Calculated properties

formula  symmetry  system  experimental value  theory  remark  result
(0001)-oriented CrSi2-type tantalum digermanide surface  -  slab thickness = 4.5 Å  -  DFT-PBEsol  -  work function Φ 4.32 eV
Ta2Ag3W3  R-3m  -  -  DFT-PBE  doubtful: the cell and its end members may not have kept one structure  mixing enthalpy with respect to Im-3m Ta5W3 and Im-3m Ag5W3 153.1 meV per atom
BaSrTi2O6  P4/mmm  -  Ba0.5Sr0.5TiO3 (alloy, Pm-3m): optical gap = 3.96 eV (film)  B3LYP  -  calculated band gap Eg 3.57 eV
Mg2ZnO3  P21/m  -  -  DFT (LDA)  -  lattice parameter a 5.114 angstrom; unit-cell parameter b 2.963 angstrom; unit-cell edge length c 7.246 angstrom; ρ 4.901 g/cm³; average nearest-neighbor distance 2.080 angstrom; ∠(a, c) of the conventional cell 90.07 degrees
CaMoO4  I41/a  -  density = 4.34 g/cm³ (powellite), a = 5.23, c = 11.44 Å  DFT (LDA)  -  ρ 4.555 g/cm³; average nearest-neighbor distance 1.872 angstrom; lattice parameter a 5.135 angstrom; unit-cell edge length c 11.06 angstrom; average distance d_avg from Mo to the 4 nearest atoms 1.771 angstrom
FeSnAs  Pmn21  (100) surface, 6.0 Å film  -  revPBE  doubtful  calculated band gap Eg 0.00 eV
(110)-oriented half-Heusler VFeSb surface  -  slab thickness = 4.1 Å  -  DFT (LDA)  doubtful  work function Φ 4.54 eV
CoTi  -  (110) film, about 12 Å thick, with Ga for the outermost Ti  -  DFT-PBEsol  -  net magnetic moment μ 0.04 μB per atom
HfTiC  Cmmm  -  -  DFT-r2SCAN  -  lattice parameter a 7.067 angstrom; unit-cell parameter b 7.668 angstrom; unit-cell edge length c 3.251 angstrom; ρ 8.988 g/cm³; average nearest-neighbor distance 2.176 angstrom; minimum atomic pair distance r_min 2.129 angstrom
manganese aluminum germanide  -  slab cut parallel to the (001) plane, about 12 Å thick, with gallium in place of the outermost aluminum  -  DFT-PBE  -  electronic DOS in a window of about ±0.2 eV centered on the Fermi energy 0.441 states/eV per atom; spin polarisation near the Fermi level 12.26 %; largest atomic spin magnetic moment 2.340 μB
WZrS2Te2  P-6m2  As_Te, on 1 of 8 sublattice sites  -  SevenNet-0 (machine-learned potential)  doubtful: it includes the strain energy of another functional's geometry  substitution energy E_sub 0.28 eV
AlGa2Sb3  Imm2  -  -  MACE-MPA-0+D3(BJ) (machine-learned potential)  -  average volume per atom 28.8 A^3/atom
HfSi7C8  Pm  N_C (site 6 of 8), with 3.12% nitrogen  -  DFT-PBEsol  -  lattice parameter a 5.442 angstrom; unit-cell parameter b 3.127 angstrom; unit-cell edge length c 10.29 angstrom; average distance from the impurity site to the 4 nearest atoms 1.938 angstrom; volume change per atom -0.257 %
(0001)-oriented rhombohedral vanadium trioxide surface  -  slab thickness = 4.7 Å  -  DFT-PBEsol  doubtful  spin polarisation near the Fermi level 53.55 %; largest atomic spin magnetic moment 1.304 μB
Na2PtH6  Fm-3m  Pb substituting for Na, 1 in 8  -  DFT (LDA)  doubtful  total spin magnetic moment of the cell 0.001 μB; largest atomic spin magnetic moment 0.000 μB
(001)-oriented copper surface  -  slab thickness = 5.4 Å  -  DFT (LDA)  doubtful  electronic DOS in a window of about ±0.2 eV centered on the Fermi energy 0.347 states/eV per atom
Al2PAs  R3m  -  -  DFT-r2SCAN  -  calculated widest band gap in the vicinity of the Fermi level 1.723 eV; calculated ε(lowest unoccupied) − ε(highest occupied) 1.723 eV
(100)-oriented InGa2Bi3 surface  I-4m2  slab thickness = 7.0 Å  -  DFT-PBE  doubtful  electronic DOS in a window of about ±0.2 eV centered on the Fermi energy 0.161 states/eV per atom
beta-BaZn2As2  I4/mmm  (101) surface, 11.7 Å film  -  DFT-PBEsol  -  average nearest-neighbor distance 2.659 angstrom; height difference between the highest and lowest nuclei in the film 10.66 angstrom; minimum atomic pair distance r_min 2.407 angstrom
(0001)-oriented Ag3AuS2 surface  R32  slab thickness = 11.0 Å  -  PBE+D3  -  EA 4.84 eV
Al  Fm-3m  (111) surface, 21.0 Å film  -  DFT-PBE  -  electronic DOS in a window of about ±0.2 eV centered on the Fermi energy 0.391 states/eV per atom
Ga2CS  R3m  (11-20) surface, 10.5 Å film  -  revPBE+D3(BJ)  doubtful: it includes the strain energy of another functional's geometry  surface formation energy 1.31 J m-2
BiSbTe2Se  R3m  -  -  DFT (LDA)  -  bulk modulus 45 GPa
(100)-oriented SnSiO4 surface  P21  slab thickness = 9.3 Å  -  DFT-PBE  -  surface formation energy 0.35 J m-2
(100)-oriented BaSrO4 surface  Pmn21  slab thickness = 5.1 Å  -  HSE06@PBE  -  EA 0.84 eV
RbInTe2  I4/mcm  (101) surface, 11.3 Å film  -  DFT-r2SCAN  -  surface formation energy 0.32 J m-2
ZrWN2  P3  Ti_Zr (3-fold site), on 1 of 9 sublattice sites  -  DFT-r2SCAN  -  calculated ε(lowest unoccupied) − ε(highest occupied) 0.000 eV
AuCuSn8  C222  (010) surface, 11.8 Å film  -  PBE+rVV10L  doubtful: it includes the strain energy of another functional's geometry  surface formation energy 0.50 J m-2
Ti2SSe3  P3m1  Sc_Ti (next to 6 Se), on 1 of 8 sublattice sites  -  DFT-PBE  doubtful: it includes the strain energy of another functional's geometry  substitution energy E_sub -0.17 eV
ε-zirconium(II) hydride  -  B_i[0], 24-atom cell, H-rich growth conditions  -  PET-OMAD-S (machine-learned potential)  -  defect formation energy 1.12 eV
ScGaAl2N4  P4mm  (110) surface, 4.3 Å film  -  PET-OMAD-S (machine-learned potential)  -  surface formation energy 1.14 J m-2
Mg2GeHfO6  R3  Va_Ge[0], periodic cell with 40 atoms  -  DFT-r2SCAN  -  total spin magnetic moment of the cell 4 μB; largest atomic spin magnetic moment 0.635 μB